Simulation summary

rVV10 predicts that tetragonal Ir1 Mn1 Mo1 Ta1 [P42/mmc] has an average DOS within approximately ±0.4 eV of the Fermi level of 0.598 states/eV per atom, a spin polarisation near the Fermi level of 47.20 %, a maximum local spin moment of 3.146 μB, a M_orb for the most magnetic atomic species of 0.090 μB and a ΔE relative to the F-43m configuration of -38.92 meV per atom.
vdW-DF2 gives rhombohedral Hf3 Se8 Ti1 [R-3m] (at 6 GPa) an average DOS within approximately ±0.4 eV of the Fermi level of 0.196 states/eV per atom.
SOGGA11 predicts that Pt3Ge [Imma] (remark: doubtful: the average over energy may be far from the value at the Fermi level itself, and can even change the other way) has an average DOS within approximately ±0.4 eV of the Fermi level of 0.322 states/eV per atom.
DFT-PBEsol gives rhombohedral Ag1 Co1 [R-3m] (no spin) an average DOS within approximately ±0.4 eV of the Fermi level of 2.039 states/eV per atom and a ΔE vs. the FM-initialized calculation of 303.2 meV per Co atom.
DFT-r2SCAN predicts that MnAu8Cu2 [C2/m] has an average DOS within approximately ±0.4 eV of the Fermi level of 0.289 states/eV per atom, a spin polarisation near the Fermi level of -3.83 % and a maximum local spin moment of 4.374 μB.
r2SCAN+rVV10 predicts that triclinic C10H6Cl2AuI4N2 [P-1] (-1% biaxial strain in the (001) plane) has an average DOS within approximately ±0.4 eV of the Fermi level of 0.112 states/eV per atom.
rev-vdW-DF2 gives monoclinic Nb1 S4 Ta1 [Pm] an average DOS within approximately ±0.4 eV of the Fermi level of 0.666 states/eV per atom.
DFT-PBEsol gives LuMn2Al5 [I4/mmm] an average DOS within approximately ±0.4 eV of the Fermi level of 0.436 states/eV per atom and a maximum local spin moment of 2.201 μB.